Calculations on C4Hf2ScTa (P2/m, #10) with BEEF-vdW yield a theoretical band gap of 0.00 eV.

Calculations on PtS2Sc6 (P-62m, #189) with LDA yield a theoretical band gap of 0.00 eV.

With DD-RSH-CAM, we obtain for ScB4P5 (I-4) a theoretical band gap of 1.71 eV.

Calculations on Ba3MoO6 (C2/m) with HSE06 yield a theoretical band gap of 3.31 eV.

Calculations on Cu2GdP2 (I4/mmm, #139) with PBEsol+SOC yield a theoretical band gap of 0.00 eV.

With r2SCAN, we obtain for Mg2Rh4Si4Sr (I-42m, #121) (pressure: 5 GPa) a theoretical band gap of 0.00 eV.

Calculations on C3H12AlN (R3m, #160) (lattice fixed to that of C3H12GaN) with r²SCAN+D3(BJ) yield a theoretical band gap of 5.89 eV.

Calculations on HfPtS8Sn2 (P3m1, #156) (biaxial ε∥ = +3.6%, (0001) plane) with evGW0@PBEsol yield a theoretical band gap of 1.21 eV.

With BEEF-vdW, we obtain for GeNa2SnZn2 (P-6m2, #187) a theoretical band gap of 0.00 eV.

With v2-sregTM, we obtain for CrTa2 (I4/mmm, #139) (+1% axial strain in the [110] direction) a theoretical band gap of 0.00 eV.

With GLLB-SC, we obtain for AlGa3Se3Te (P3m1, #156) a theoretical band gap of 1.24 eV.

Calculations on Cu2SeY2 (P-6m2, #187) with HSEsol yield a theoretical band gap of 0.00 eV.